DFT results

r2SCAN run on PtCu (space group Fd-3m) finished: volume = 13.7 Å³/atom
a calculation of the electrons' pair interaction (RPA screening on LDA's bands, with Morel-Anderson retardation) run on Ni12Zn3GaN3 (space group R-3m) finished: μ* (ħω_ph = 25 meV) = 0.15
r²SCAN+rVV10 run on ordered MgTe0.25Se0.75 (space group R-3m) finished: E_f = -1.33 eV/atom
r2SCAN run on ordered Hf0.5Zr0.5O2 (space group P2_1/c) finished: volumetric mass density = 8.28 g/cm^3, energy relative to competing phases = 15 meV atom⁻¹, cohesive energy per atom = 7.67 eV/atom
r2SCAN run on LaAlN2 (space group P3_121) finished: volume = 14.6 Å³/atom
r²SCAN+rVV10 run on Ga3PSe3 (space group Cmc21) finished: volume = 23.1 Å³/atom
r2SCAN run on ZrCuGe (space group I4/mmm) finished: calculated band gap = 0.00 eV
HSE06 run on Zr2CuAu3In2 (space group P-4m2) finished: E_f = -0.45 eV/atom
r2SCAN run on Al32AsP31 (space group P-43m) finished: calculated band gap = 1.89 eV
r²SCAN+rVV10 run on LaHI2 (space group P6_3/mmc) finished: bulk modulus = 23 GPa
HSE06 run on TiV4MoO9 (space group P-1) finished: calculated minimum direct energy gap = 1.56 eV, volumetric mass density = 5.27 g/cm^3, energy relative to competing phases = 36 meV atom⁻¹
r²SCAN+rVV10 run on RbGdIn8Ga2Te12 (space group C2) finished: volumetric mass density = 5.97 g/cm^3, energy relative to competing phases = 99 meV atom⁻¹, cohesive energy per atom = 3.12 eV/atom
r²SCAN+rVV10 run on Na2HgSiSe4 (space group I-4) finished: magnetization M = 0.00 Bohr magnetons per atom
r²SCAN+rVV10 run on La4Ga3Si3ClF (space group R3m) finished: volume = 22.6 Å³/atom
PBEsol run on Heusler ScPt2Al finished: modulus of elasticity in shear = 17 GPa, Young's modulus (Y) = 49 GPa
r²SCAN+rVV10 run on Mg2Sc2Te5 (space group P6_3/mmc) finished: E_f = -1.22 eV/atom